Calculations on MgTi3Ir4 [R-3m] with r2SCAN meta-GGA yield an orbital-resolved DOS at E_F for Ti 3d (eV⁻¹ per Ti atom) of 1.01 and an orbital-resolved DOS at E_F for Ir 5d (eV⁻¹ per Ir atom) of 0.56.
Calculations on Sn4Pd5Ba2 [Fmmm] with r2SCAN meta-GGA yield an orbital-resolved DOS at E_F for Ba 5d (eV⁻¹ per Ba atom) of 0.71, an orbital-resolved DOS at E_F for Pd 4d (eV⁻¹ per Pd atom) of 0.27, an orbital-resolved DOS at E_F for Sn 5s (eV⁻¹ per Sn atom) of 0.067 and an orbital-resolved DOS at E_F for Sn 5p (eV⁻¹ per Sn atom) of 0.69.
Calculations on Pt4Pd4Mn [I4/mmm] with r2SCAN meta-GGA yield an orbital-resolved DOS at E_F for Mn 3d (eV⁻¹ per Mn atom) of 0.28, an orbital-resolved DOS at E_F for Pd 4d (eV⁻¹ per Pd atom) of 0.87 and an orbital-resolved DOS at E_F for Pt 5d (eV⁻¹ per Pt atom) of 1.12.
Calculations on FeLaP [P4/nmm] with r2SCAN+rVV10 yield an orbital-resolved DOS at E_F for La 5d (eV⁻¹ per La atom) of 0.30, an orbital-resolved DOS at E_F for La 4f (eV⁻¹ per La atom) of 0.028, an orbital-resolved DOS at E_F for Fe 3d (eV⁻¹ per Fe atom) of 0.26 and an orbital-resolved DOS at E_F for P 3p (eV⁻¹ per P atom) of 0.041.